Calculated properties

Formula  Symmetry  Case  Theory  Result
skutterudite rhodium triphosphide  -  iron replacing rhodium, 1 in every 8 substituted  r2SCAN+rVV10  near-Fermi-level density of states (DOS, window half-width ≈ 0.4 eV) 0.130 states/eV per atom
Ti₃InN  C2/m, monoclinic  lead replacing indium, 1 in every 6 substituted  r2SCAN+SOC  near-Fermi-level density of states (DOS, window half-width ≈ 0.4 eV) 0.628 states/eV per atom
Zr₃PtPd₂Zn₃(101̄0) surface  P6̄2m, hexagonal  slab thickness = 6.2 Å  PBEsol+DMFT  theoretical band gap 0.00 eV
TiMoS₂Se₂  P3m1, trigonal  chlorine replacing sulfur (next to 3 Ti), 1 in every 8 substituted  DFT-LDA  near-Fermi-level density of states (DOS, window half-width ≈ 0.4 eV) 0.336 states/eV per atom